Simulation summary

wurtzite GaN (P63mc), B on Ga's site next to P on N's site, charge 0, atom: P with 1 B at 1.96 Å and 3 Ga at 2.23 Å, part of the defect | HSE06 ΔSCF on r2SCAN geometries (remark: such values missed their lab check, which had only other elements) | P 2p core-level binding energy shift relative to substitutional P on the Ga site in charge state +2: -6.19 eV
pseudomorphic In0.5Ga0.5P on GaAs(001), P atom (bonded to 3 Ga at 2.39 to 2.40 Å and 1 In at 2.53 Å; 0.7 Å into the In0.5Ga0.5P from the interface) in a stack | HSE06 ΔSCF (remark: atoms' shifts narrowly missed their lab check; one small model of the interface; the alloy is an ordered stand-in) | P 2p CLS vs. mean BE inside In0.5Ga0.5P: 0.08 eV
zinc-blende GaP (F-43m), Ga_i, charge +1, atom: P with 5 Ga at 2.37 to 2.75 Å, 2.8 Å from the defect | r2SCAN ΔSCF (remark: such values missed their lab check, which had only other elements) | P 2p core-level shift (CLS) referenced to the ideal bulk crystal: 0.38 eV | P 2p initial-state CLS vs. defect-free bulk: 0.53 eV | final-state term of the P 2p CLS (referenced to the defect-free bulk): -0.15 eV
2H-WSe2, nearest-neighbor P_Se–Cl_Se pair, 2H polytype, at the measured lattice, charge 0, atom: P with 3 W at 2.43 Å, part of the defect | HSE06 ΔSCF on r2SCAN geometries (remark: such values missed their lab check, which had only other elements) | P 2p core-level binding energy shift relative to substitutional P on the Se site in charge state -1: 0.49 eV